Q: What does DFT-r2SCAN give for La6SbTe3S2 (C2/m)?
A: The lattice constant a is 7.662 Å, the lattice constant b is 13.27 Å, the lattice constant c is 7.851 Å, the density is 6.173 g/cm³, the mean distance to the nearest neighbour is 3.057 Å and the β of the conventional cell is 109.0 °.

Task: estimate the DFT-r2SCAN result for Sn3Ge2 (Cm).
Answer: lattice constant a 14.58 Å, lattice constant b 4.392 Å and lattice constant c 10.75 Å

Q: What does DFT-PBEsol give for Ba2EuTaO6 (I4/m)?
A: The lattice constant a is 5.952 Å and the lattice constant c is 8.554 Å.

Q: What does DFT-r2SCAN give for Sc2GeSe4 (I4_1/amd)?
A: The lattice constant a is 7.993 Å and the lattice constant c is 11.31 Å.

Task: estimate the DFT-r2SCAN result for Mg5Sn2 (C2/c).
Answer: lattice constant a 9.644 Å, lattice constant b 14.06 Å and lattice constant c 6.269 Å

Q: What does DFT-r2SCAN give for CaGaAl2 (Pnma)?
A: The lattice constant a is 7.444 Å, the lattice constant b is 4.135 Å, the lattice constant c is 11.32 Å, the density is 3.123 g/cm³, the mean distance to the nearest neighbour is 2.680 Å and the shortest distance between two atoms is 2.509 Å.

Q: What does r2SCAN+D3(BJ) give for substitutional Ru on the Nb site (Ru_Nb) in AuNbS3 (P2_1/m) (1 in 6)?
A: The lattice constant a is 7.431 Å, the lattice constant b is 3.211 Å, the lattice constant c is 9.081 Å, the mean distance from the doped site to its 7 nearest neighbours is 2.436 Å and the change in volume per atom is -1.846 %.

Task: estimate the DFT-r2SCAN result for Al substituting for Zn in Ca3Ni2Zn2Sb4 (P-3m1) (1 in 6).
Answer: lattice constant a 4.334 Å, lattice constant c 16.20 Å, mean distance from the doped site to its 7 nearest neighbours 2.894 Å and change in volume per atom 0.408 %